First-principles data

Y3Mg3Ir2Pt (space group P-62m), (11-20) surface, ending in 2 Mg over Ir2Pt by r2SCAN meta-GGA => workfunction 3.6 eV
Ta$_{3}$GeN (space group Cmcm), (001) surface plane, Ta-terminated, with N beneath by r2SCAN meta-GGA => workfunction 3.9 eV
57R-SiC (space group R3m), (10$\bar{1}$4) surface plane, terminated by Si (out of Si$_{2}$C), with a half layer of C, Si (out of SiC$_{2}$), C, a half layer of Si$_{4}$C$_{4}$, Si, SiC, C (out of SiC), Si (out of SiC), C, Si$_{3}$C$_{4}$ (out of Si$_{4}$C$_{4}$) and Si beneath by r2SCAN meta-GGA => workfunction 4.6 eV [expt.: SiC (phase not stated): work function 4.4 eV]
ErOs$_{2}$ (space group P6$_{3}$/mmc), (0001) surface plane, Os-terminated, with Er beneath by r2SCAN meta-GGA => workfunction 3.2 eV